Simulation summary

compound  space group  case  functional  remark  result
MoSi2  I4/mmm  freestanding 0.39 nm thick membrane with (001) surface orientation, made, atomic layers: 3, termination: Si on Mo (both faces), unrelaxed first interlayer spacing: 1.29 Å, temperature: 300 K, current direction: [010]  RPBE on rescaled r2SCAN geometries  not checked against measurements; the relaxation wasn't fully converged; functionals differ widely on its moments  ballistic-limit G/W 8.05 G₀/nm; conductance per unit cross-section in the ballistic limit 1.58 ×10¹⁵ S/m²; per-area ballistic conductance ratio (G/A)/(G/A)_bulk 14.2; bulk-normalized conductivity (CRTA, same τ as bulk) 11.9; ratio of majority-spin to total ballistic conductance 51 %
RuAl  Pm-3m  freestanding 1.12 nm thick membrane with (111) surface orientation, made, conduction along [1-21] at 300 K, ordered array of 6.5 hydrogen adatoms per nm² on the upper face of 13 atomic layers ending in aluminum on both sides  RPBE on rescaled r2SCAN geometries  not checked against measurements  Sharvin conductance per unit width with EF shifted by -0.2 eV 12.2 G₀/nm; Sharvin conductance per unit width with EF shifted by -0.1 eV 11.9 G₀/nm; Sharvin conductance per unit width with EF shifted by +0.1 eV 10.2 G₀/nm; Sharvin conductance per unit width with EF shifted by +0.2 eV 9.16 G₀/nm
CoAl  Pm-3m  freestanding 1.2 nm thick membrane with (110) surface orientation, made, thickness: 6 atomic layers, top-side adsorbate: ordered F at 8.9 atoms/nm², temperature: 300 K, transport direction: [1-10]  r2SCAN on rescaled PBEsol geometries  not checked against measurements  Sharvin conductance per unit width with EF shifted by -0.2 eV 6.69 G₀/nm; Sharvin conductance per unit width with EF shifted by -0.1 eV 6.41 G₀/nm; Sharvin conductance per unit width with EF shifted by +0.1 eV 4.48 G₀/nm; Sharvin conductance per unit width with EF shifted by +0.2 eV 4.45 G₀/nm
NiSi  Pnma  freestanding 0.83 nm thick membrane with (010) surface orientation, made, 5 ML, T = 300 K, I ∥ [100]  PBEsol on rescaled r2SCAN geometries  not checked against measurements  Sharvin conductance per unit width with EF shifted by -0.2 eV 5.75 G₀/nm; Sharvin conductance per unit width with EF shifted by -0.1 eV 5.41 G₀/nm; Sharvin conductance per unit width with EF shifted by +0.1 eV 6.20 G₀/nm; Sharvin conductance per unit width with EF shifted by +0.2 eV 6.75 G₀/nm
TaP  I4_1md  freestanding 1.14 nm thick membrane with (001) surface orientation, made, thickness: 8 atomic layers, surfaces: nonequivalent, top termination: Ta, temperature: 300 K, current direction: less conductive in-plane <100>  PBEsol on rescaled r2SCAN geometries  not checked against measurements; functionals differ widely on its moments  Sharvin conductance per unit width with EF shifted by -0.2 eV 7.35 G₀/nm; Sharvin conductance per unit width with EF shifted by -0.1 eV 6.93 G₀/nm; Sharvin conductance per unit width with EF shifted by +0.1 eV 6.14 G₀/nm; Sharvin conductance per unit width with EF shifted by +0.2 eV 5.64 G₀/nm
W  Im-3m  freestanding 1.11 nm thick membrane with (100) surface orientation, made, 7 ML, T = 300 K, I ∥ [011]  PBEsol + non-self-consistent spin-orbit coupling on rescaled r2SCAN geometries  not checked against measurements; the relaxation wasn't fully converged; functionals differ widely on its moments  ballistic-limit G/W 9.31 G₀/nm; conductance per unit cross-section in the ballistic limit 0.653 ×10¹⁵ S/m²; per-area ballistic conductance ratio (G/A)/(G/A)_bulk 0.792; bulk-normalized conductivity (CRTA, same τ as bulk) 0.341
Nb  Im-3m  freestanding 0.66 nm thick membrane with (100) surface orientation, made, 4 ML, T = 300 K, I ∥ [011]  RPBE on rescaled r2SCAN geometries  not checked against measurements; functionals differ widely on its moments  Sharvin conductance per unit width with EF shifted by -0.2 eV 9.92 G₀/nm; Sharvin conductance per unit width with EF shifted by -0.1 eV 9.45 G₀/nm; Sharvin conductance per unit width with EF shifted by +0.1 eV 10.2 G₀/nm; Sharvin conductance per unit width with EF shifted by +0.2 eV 10.2 G₀/nm
RhAl  Pm-3m  free-standing 1.8 nm thick (111) film, 21 atomic layers, both faces Al-terminated, 300 K, current along [10-1]  DFT-r2SCAN  not checked against measurements  Sharvin conductance per unit width with EF shifted by -0.2 eV 10.1 G₀/nm; Sharvin conductance per unit width with EF shifted by -0.1 eV 10.3 G₀/nm; Sharvin conductance per unit width with EF shifted by +0.1 eV 10.0 G₀/nm; Sharvin conductance per unit width with EF shifted by +0.2 eV 8.97 G₀/nm
CoSi  P2_13  freestanding 1.31 nm thick membrane with (100) surface orientation, made, thickness: 24 atomic layers, termination on both faces: Co/Si cut 0.87 Å above the next Co/Si layer, temperature: 300 K, current direction: more conductive in-plane <100>  RPBE on rescaled r2SCAN geometries  not checked against measurements; functionals differ widely on its moments  Sharvin conductance per unit width with EF shifted by -0.2 eV 4.56 G₀/nm; Sharvin conductance per unit width with EF shifted by -0.1 eV 4.44 G₀/nm; Sharvin conductance per unit width with EF shifted by +0.1 eV 4.58 G₀/nm; Sharvin conductance per unit width with EF shifted by +0.2 eV 4.13 G₀/nm
CoSi2  Fm-3m  freestanding 0.71 nm thick membrane with (100) surface orientation, made, thickness 5 atomic layers, two Si-terminated surfaces, T = 300 K, I ∥ [011]  DFT-r2SCAN  not checked against measurements  ballistic-limit G/W 7.17 G₀/nm; conductance per unit cross-section in the ballistic limit 0.784 ×10¹⁵ S/m²; per-area ballistic conductance ratio (G/A)/(G/A)_bulk 0.982; bulk-normalized conductivity (CRTA, same τ as bulk) 0.876
TaN  P-6m2  freestanding 1.17 nm thick membrane with (11-20) surface orientation, made, 8 ML, T = 300 K, I ∥ [1-100]  DFT-r2SCAN  not checked against measurements; magnetic here, unlike the bulk, perhaps spuriously; functionals differ widely on its moments; another spin state competes  ballistic-limit G/W 2.36 G₀/nm; conductance per unit cross-section in the ballistic limit 0.156 ×10¹⁵ S/m²; per-area ballistic conductance ratio (G/A)/(G/A)_bulk 4.36; bulk-normalized conductivity (CRTA, same τ as bulk) 2.11; ratio of majority-spin to total ballistic conductance 53 %
WSi2  I4/mmm  freestanding 2.27 nm thick membrane with (110) surface orientation, made, 10 ML, T = 300 K, I ∥ [1-10]  RPBE on rescaled r2SCAN geometries  not checked against measurements  Sharvin conductance per unit width with EF shifted by -0.2 eV 9.41 G₀/nm; Sharvin conductance per unit width with EF shifted by -0.1 eV 7.94 G₀/nm; Sharvin conductance per unit width with EF shifted by +0.1 eV 9.93 G₀/nm; Sharvin conductance per unit width with EF shifted by +0.2 eV 9.65 G₀/nm